Simulation summary

Al2RhRu(110) surface (Fm-3m), t_film = 6.3 Å
functional: HSE06
electron work function: 4.7 eV

RuLaBa2O6 (Fm-3m)
functional: PBEsol
remark: not the ground state
net magnetic moment μ: 0.3 Bohr magnetons per atom

AlTi4Sb(110) surface (C2/m), t_film = 10.2 Å
functional: PBEsol
DOS within ~0.2 eV of EF: 1.320 states/eV per atom

Cu3Au-type Ni3Pt
functional: optPBE-vdW
DOS within ~0.4 eV of EF: 1.537 states/eV per atom
spin polarization ratio near the Fermi energy: -45.71 %
highest spin magnetic moment among all atomic sites: 0.651 Bohr magnetons

Zr5Sb3Se (P63/mcm), S substituting for Se, 1 in 4
functional: r2SCAN
cell parameter a: 8.526 Å
lattice parameter c: 6.126 Å
average distance from the impurity site to the 6 nearest atoms: 2.612 Å
relative change in volume per atom: -0.577 %

NiPtF2(11-20) surface (R-3m), t_film = 7.0 Å
functional: r2SCAN+rVV10
E_surf: 1.0 J m-2

SnIn2AgSr (I4mm)
functional: PET-OMat-S (machine-learned potential)
elastic stiffness c44: 19.17 GPa
VRH Poisson's ratio: 0.306
longitudinal wave speed cL in a polycrystal: 3.149 km/s
transverse wave speed cT in a polycrystalline solid: 1.665 km/s
θD from elastic constants: 182.8 K

ZnRu2Cr(110) surface (P4/mmm), t_film = 6.1 Å
functional: HISS
calculated band gap Eg: 0.0 eV

GaBNP, sheet
functional: r2SCAN+D3(BJ)
ionization potential (IP): 5.5 eV

Al3Ga2Zn2 (C2/m)
functional: MACE-MPA-0 (machine-learned potential)
lowest optical-branch frequency at the BZ center (negative for an imaginary mode): 46.99 1/cm

AlPt6Ba2P (R-3m)
functional: HSE06
DOS within ~0.4 eV of EF: 0.286 states/eV per atom

SnSc3O (Pm-3m), substitutional H impurity at the O site (H_O), site fraction 1/8
functional: LDA
DOS within ~0.4 eV of EF: 0.821 states/eV per atom

PtRu3 (P63/mmc), substitutional Cu impurity at the Ru site (Cu_Ru), site fraction 1/18
functional: PBEsol
DOS within ~0.4 eV of EF: 1.067 states/eV per atom

La5NS4 (R-3m)
functional: SevenNet-0 (machine-learned potential)
E_form: -2.0 eV/atom

ordered GaTe0.5S0.5, neutral antisite Ga on the S sublattice (Ga_S) in a sheet, 48-atom supercell
functional: r2SCAN
out-of-plane distance between the outermost atoms: 4.844 Å
average outward displacement of the defect's nearest neighbors: 0.036 Å
largest displacement magnitude among host-lattice atoms: 0.240 Å

Ni2RuW (P4/mmm), substitutional Ir impurity at the Ru site (Ir_Ru), site fraction 1/8
functional: HSE06
DOS within ~0.4 eV of EF: 0.527 states/eV per atom